Calculated properties

Compound, Symmetry, Method, Remark, E_form [eV/atom], expt.
YSc2In2N5, R3m, TPSS, doubtful: it includes the strain energy of another functional's geometry, -1.05, -
ZnCdHfSnO₆, "R3, #146", MACE-MPA-0 (machine-learned potential), -, -2.17, -
Sn7Si, I-42m, LDA, -, 0.06, -
yttrium oxyiodide, "P4/nmm, #129", LDA, doubtful: it includes the strain energy of another functional's geometry, -3.16, -
rhombohedral perovskite BiAlO₃, -, MS2, doubtful: it includes the strain energy of another functional's geometry, -2.27, -
gallium trichloride, "C2/m, #12", LDA, -, -1.41, GaCl3 (phase not stated): formation enthalpy = -125.4 kcal/mol (298 K)
wurtzite gallium arsenide, -, r2SCAN, doubtful: it includes the strain energy of another functional's geometry, -0.44, GaAs (F-43m): formation enthalpy = -71 kJ/mol (298 K)
ordered ZrSe₁.₅S₀.₅, "Cm, #8", revTPSS, doubtful: it includes the strain energy of another functional's geometry, -1.44, -